First-principles data

Li2PdCl5 in Cmcm, No. 63
functional: r2SCAN+rVV10
electrons per atom (filled shells, Pd 4d): 8.5
band centre from the Fermi level (filled shells, Pd 4d): -3.58 eV
electrons per atom (filled shells, Cl 3p): 5.5
band centre from the Fermi level (filled shells, Cl 3p): -3.07 eV

CaFe2AsP in I4mm, No. 107
functional: r2SCAN
electrons per atom (filled shells, P 3p): 4.2
band centre from the Fermi level (filled shells, P 3p): -4.11 eV

CePd2P2 in I4/mmm, No. 139
functional: r2SCAN
electrons per atom (filled shells, P 3p): 3.5
band centre from the Fermi level (filled shells, P 3p): -4.72 eV

Pt3Zn2Ga in P-3m1, No. 164
functional: r2SCAN
electrons per atom (filled shells, Pt 5d): 9.2
band centre from the Fermi level (filled shells, Pt 5d): -3.73 eV
electrons per atom (filled shells, Zn 3d): 10
band centre from the Fermi level (filled shells, Zn 3d): -7.75 eV
electrons per atom (filled shells, Ga 4s): 1.2
band centre from the Fermi level (filled shells, Ga 4s): -8.19 eV

ZrPd15Bi4 in P4/mmm, No. 123
functional: r2SCAN
electrons per atom (filled shells, Zr 4d): 2.7
band centre from the Fermi level (filled shells, Zr 4d): -3.42 eV
electrons per atom (filled shells, Pd 4d): 9.3
band centre from the Fermi level (filled shells, Pd 4d): -3.02 eV
electrons per atom (filled shells, Bi 6s): 1.7
band centre from the Fermi level (filled shells, Bi 6s): -11.53 eV

Mg3Al2N4 in C2/c
functional: r2SCAN
electrons per atom (filled shells, Al 3p): 0.9
band centre from the valence band top (filled shells, Al 3p): -3.35 eV
electrons per atom (filled shells, N 2p): 4.8
band centre from the valence band top (filled shells, N 2p): -2.18 eV

Rb2Pa2UTe6 in C2/m, No. 12
functional: r2SCAN+rVV10
electrons per atom (filled shells, Rb 4p): 6.0
band centre from the Fermi level (filled shells, Rb 4p): -12.50 eV
electrons per atom (filled shells, Pa 6d): 2.6
electrons per atom (filled shells, Pa 5f): 1.8
band centre from the Fermi level (filled shells, Pa 5f): -0.94 eV
electrons per atom (filled shells, U 6d): 2.2

Ba2Ni3Fe8Sb2O22 in C2/m, No. 12
functional: r2SCAN+U
electrons per atom (filled shells, Sb 5s): 0.7
band centre from the valence band top (filled shells, Sb 5s): -9.04 eV
electrons per atom (filled shells, Sb 5p): 1.1
band centre from the valence band top (filled shells, Sb 5p): -5.63 eV
electrons per atom (filled shells, O 2p): 5.2
band centre from the valence band top (filled shells, O 2p): -3.88 eV